{"formula": "Nb2VCN2", "sg": "I4mm", "xc": "MS2", "remark": "doubtful: it includes the strain energy of another functional's geometry", "formation energy [eV per atom]": -0.92}
{"formula": "YSnPBr", "sg": "R3m", "xc": "rVV10", "formation energy [eV per atom]": -1.01}
{"formula": "BaNi2GaSi", "sg": "I4mm", "xc": "MACE-MPA-0 (machine-learned potential)", "formation energy [eV per atom]": -0.44}
{"formula": "Cu2Hg2N", "sg": "P4/mmm", "xc": "PET-OMat-S (machine-learned potential)", "formation energy [eV per atom]": 0.41}
{"formula": "Ta5Ge3", "sg": "P63/mcm", "xc": "DFT (PBEsol)", "formation energy [eV per atom]": -0.34}
{"formula": "InAl3O6", "sg": "R3", "xc": "DFT (PBE)", "formation energy [eV per atom]": -2.60}
{"formula": "HfZr4C2P3", "sg": "R-3m", "xc": "DFT (PBEsol)", "formation energy [eV per atom]": -1.22}
{"formula": "ordered LiGa0.5In0.5I3", "sg": "Fm-3m", "xc": "PET-OMat-S (machine-learned potential)", "formation energy [eV per atom]": -0.60}
{"formula": "β-Sn3N4", "xc": "r²SCAN+rVV10", "formation energy [eV per atom]": 0.15}
{"formula": "B4N3As", "sg": "P3m1", "xc": "PET-OMat-S (machine-learned potential)", "formation energy [eV per atom]": -0.37}
{"formula": "Mg3CuS4", "sg": "P-6m2", "xc": "DFT (PBE)", "remark": "doubtful", "formation energy [eV per atom]": -0.96}
{"formula": "LaAg3Si2", "sg": "P6/mmm", "xc": "DFT (PBEsol)", "formation energy [eV per atom]": -0.19}
{"formula": "Ca5Ga2As6", "sg": "Pbam", "xc": "MACE-MPA-0 (machine-learned potential)", "formation energy [eV per atom]": -0.95}
{"formula": "Cu3Zn2", "sg": "R-3m", "xc": "PET-MAD-S 1.6 (machine-learned potential)", "formation energy [eV per atom]": -0.02}
{"formula": "ordered In0.5Ga0.5As", "sg": "C2", "case": "atomic ordering with C2 symmetry", "xc": "DFT (PBE)", "formation energy [eV per atom]": -0.28}
{"formula": "Pb3BiSb5Te12", "case": "sheet", "xc": "DFT (PBEsol)", "formation energy [eV per atom]": -0.17}